Simulation summary

r²SCAN+rVV10 run on Ra4RhI4 (space group C2/m) finished: partial DOS of Ra 6d states at EF per eV and Ra atom = 0.41, partial DOS of Rh 4d states at EF per eV and Rh atom = 0.047, partial DOS of I 5p states at EF per eV and I atom = 0.031
r2SCAN run on HfCrP (space group Pnma) finished: partial DOS of Hf 5d states at EF per eV and Hf atom = 0.27, partial DOS of Cr 3d states at EF per eV and Cr atom = 0.38, partial DOS of P 3p states at EF per eV and P atom = 0.043
r2SCAN run on ordered Ta0.5Nb0.5Pd (space group Pmmm) finished: partial DOS of Ta 5d states at EF per eV and Ta atom = 0.98, partial DOS of Nb 4d states at EF per eV and Nb atom = 1.09, partial DOS of Pd 4d states at EF per eV and Pd atom = 0.34
r2SCAN run on Sr3Ag8 (space group Immm) finished: partial DOS of Sr 4d states at EF per eV and Sr atom = 0.49, partial DOS of Ag 4d states at EF per eV and Ag atom = 0.030
r2SCAN run on CaMg5Ag2 (space group Immm) finished: partial DOS of Ca 3d states at EF per eV and Ca atom = 0.64, partial DOS of Ag 4d states at EF per eV and Ag atom = 0.025
r2SCAN run on Ca2Cu4As3P (space group P-4m2) finished: partial DOS of Ca 3d states at EF per eV and Ca atom = 0.15, partial DOS of Cu 3d states at EF per eV and Cu atom = 0.19, partial DOS of As 4s states at EF per eV and As atom = 0.021, partial DOS of As 4p states at EF per eV and As atom = 0.48, partial DOS of P 3p states at EF per eV and P atom = 0.40
r2SCAN run on Ti2MnFeIr2Al2 (space group P-4m2) finished: partial DOS of Ti 3d states at EF per eV and Ti atom = 0.48, partial DOS of Mn 3d states at EF per eV and Mn atom = 0.83, partial DOS of Fe 3d states at EF per eV and Fe atom = 0.85, partial DOS of Ir 5d states at EF per eV and Ir atom = 0.28, partial DOS of Al 3p states at EF per eV and Al atom = 0.18
r2SCAN run on Y3ZrNi8 (space group R3m) finished: partial DOS of Y 4d states at EF per eV and Y atom = 0.42, partial DOS of Zr 4d states at EF per eV and Zr atom = 0.69, partial DOS of Ni 3d states at EF per eV and Ni atom = 0.38
r²SCAN+rVV10 run on K2Po5 (space group C2/m) finished: partial DOS of Po 6p states at EF per eV and Po atom = 0.13
r2SCAN run on Sc4GaSnC2 (space group P-6m2) finished: partial DOS of Sc 3d states at EF per eV and Sc atom = 0.13, partial DOS of Ga 4s states at EF per eV and Ga atom = 0.044, partial DOS of Ga 4p states at EF per eV and Ga atom = 0.31, partial DOS of Sn 5s states at EF per eV and Sn atom = 0.033, partial DOS of Sn 5p states at EF per eV and Sn atom = 0.25, partial DOS of C 2p states at EF per eV and C atom = 0.013
r2SCAN run on Ir2CuB (space group Cmcm) finished: partial DOS of Ir 5d states at EF per eV and Ir atom = 0.95, partial DOS of Cu 3d states at EF per eV and Cu atom = 0.31, partial DOS of B 2p states at EF per eV and B atom = 0.064
r2SCAN run on MgRhCu2 (space group I-4m2) finished: partial DOS of Rh 4d states at EF per eV and Rh atom = 0.74, partial DOS of Cu 3d states at EF per eV and Cu atom = 0.13
r2SCAN run on NiRh4CuAl2 (space group P4/mmm) finished: partial DOS of Ni 3d states at EF per eV and Ni atom = 0.41, partial DOS of Rh 4d states at EF per eV and Rh atom = 0.59, partial DOS of Cu 3d states at EF per eV and Cu atom = 0.38, partial DOS of Al 3p states at EF per eV and Al atom = 0.11
r2SCAN run on Pt6CdSn (space group P4/mmm) finished: partial DOS of Pt 5d states at EF per eV and Pt atom = 0.87, partial DOS of Cd 4d states at EF per eV and Cd atom = 0.012, partial DOS of Sn 5s states at EF per eV and Sn atom = 0.078, partial DOS of Sn 5p states at EF per eV and Sn atom = 0.11
r2SCAN run on CaPd2Sn2 (space group P4/nmm) finished: partial DOS of Ca 3d states at EF per eV and Ca atom = 0.37, partial DOS of Pd 4d states at EF per eV and Pd atom = 0.24, partial DOS of Sn 5s states at EF per eV and Sn atom = 0.053, partial DOS of Sn 5p states at EF per eV and Sn atom = 0.52
r2SCAN run on Ba3In2Sn2 (space group C2/m) finished: partial DOS of Ba 5d states at EF per eV and Ba atom = 0.51, partial DOS of In 5s states at EF per eV and In atom = 0.052, partial DOS of In 5p states at EF per eV and In atom = 0.49, partial DOS of Sn 5s states at EF per eV and Sn atom = 0.020, partial DOS of Sn 5p states at EF per eV and Sn atom = 0.43
r²SCAN+U run on LaCoRuO6 (space group P312) finished: partial DOS of La 5d states at EF per eV and La atom = 0.071, partial DOS of La 4f states at EF per eV and La atom = 0.042, partial DOS of Co 3d states at EF per eV and Co atom = 0.44, partial DOS of Ru 4d states at EF per eV and Ru atom = 1.14, partial DOS of O 2p states at EF per eV and O atom = 0.32
r2SCAN run on Cu3Zn2Al8 (space group Cmmm) finished: partial DOS of Cu 3d states at EF per eV and Cu atom = 0.080, partial DOS of Zn 3d states at EF per eV and Zn atom = 0.016, partial DOS of Al 3p states at EF per eV and Al atom = 0.21
r2SCAN run on ZrAu6In (space group C2/m) finished: partial DOS of Zr 4d states at EF per eV and Zr atom = 0.60, partial DOS of Au 5d states at EF per eV and Au atom = 0.055, partial DOS of In 5s states at EF per eV and In atom = 0.083, partial DOS of In 5p states at EF per eV and In atom = 0.28
r2SCAN run on CuSbS (space group Pmn21) finished: partial DOS of Cu 3d states at EF per eV and Cu atom = 0.18, partial DOS of Sb 5s states at EF per eV and Sb atom = 0.027, partial DOS of Sb 5p states at EF per eV and Sb atom = 0.58, partial DOS of S 3p states at EF per eV and S atom = 0.16
r2SCAN run on LaIr2Si4 (space group Pnma) finished: partial DOS of La 5d states at EF per eV and La atom = 0.21, partial DOS of La 4f states at EF per eV and La atom = 0.061, partial DOS of Ir 5d states at EF per eV and Ir atom = 0.16, partial DOS of Si 3p states at EF per eV and Si atom = 0.16
r2SCAN run on YCrSi2 (space group Cmcm) finished: partial DOS of Y 4d states at EF per eV and Y atom = 0.21, partial DOS of Cr 3d states at EF per eV and Cr atom = 0.46, partial DOS of Si 3p states at EF per eV and Si atom = 0.14
r2SCAN run on Ti6MoFe5 (space group Cmmm) finished: partial DOS of Ti 3d states at EF per eV and Ti atom = 0.38, partial DOS of Mo 4d states at EF per eV and Mo atom = 0.56, partial DOS of Fe 3d states at EF per eV and Fe atom = 0.69
r2SCAN run on SrTaTeO6 (space group P-31c) finished: partial DOS of Sr 4d states at EF per eV and Sr atom = 0.064, partial DOS of Ta 5d states at EF per eV and Ta atom = 0.57, partial DOS of Te 5s states at EF per eV and Te atom = 1.02, partial DOS of Te 5p states at EF per eV and Te atom = 0.022, partial DOS of O 2p states at EF per eV and O atom = 0.29
r²SCAN+rVV10 run on In2Zr3Te6 (space group C2/m) finished: partial DOS of In 5s states at EF per eV and In atom = 0.054, partial DOS of In 5p states at EF per eV and In atom = 0.086, partial DOS of Zr 4d states at EF per eV and Zr atom = 1.25, partial DOS of Te 5s states at EF per eV and Te atom = 0.009, partial DOS of Te 5p states at EF per eV and Te atom = 0.11
r2SCAN run on Sc6PdIn2 (space group P-62m) finished: partial DOS of Sc 3d states at EF per eV and Sc atom = 0.79, partial DOS of Pd 4d states at EF per eV and Pd atom = 0.084, partial DOS of In 5s states at EF per eV and In atom = 0.017, partial DOS of In 5p states at EF per eV and In atom = 0.26
r²SCAN+rVV10 run on La3RuTe (space group Pnma) finished: partial DOS of La 5d states at EF per eV and La atom = 0.96, partial DOS of La 4f states at EF per eV and La atom = 0.096, partial DOS of Ru 4d states at EF per eV and Ru atom = 0.25, partial DOS of Te 5s states at EF per eV and Te atom = 0.010, partial DOS of Te 5p states at EF per eV and Te atom = 0.081
r²SCAN+U run on Ba2NiRuO6 (space group P63/mmc) finished: partial DOS of Ba 5d states at EF per eV and Ba atom = 0.032, partial DOS of Ni 3d states at EF per eV and Ni atom = 0.073, partial DOS of Ru 4d states at EF per eV and Ru atom = 0.99, partial DOS of O 2p states at EF per eV and O atom = 0.30
r2SCAN run on Y8C3OSe3 (space group R-3m) finished: partial DOS of Y 4d states at EF per eV and Y atom = 0.55, partial DOS of C 2p states at EF per eV and C atom = 0.073, partial DOS of O 2p states at EF per eV and O atom = 0.015, partial DOS of Se 4p states at EF per eV and Se atom = 0.055
r2SCAN run on Ti3Mn2Co (space group P4/mmm) finished: partial DOS of Ti 3d states at EF per eV and Ti atom = 0.37, partial DOS of Mn 3d states at EF per eV and Mn atom = 0.82, partial DOS of Co 3d states at EF per eV and Co atom = 0.18
r2SCAN run on Ti5Al (space group Cmmm) finished: partial DOS of Ti 3d states at EF per eV and Ti atom = 0.85, partial DOS of Al 3p states at EF per eV and Al atom = 0.18
r2SCAN run on Chevrel-phase KMo6S8 finished: partial DOS of Mo 4d states at EF per eV and Mo atom = 0.87, partial DOS of S 3p states at EF per eV and S atom = 0.29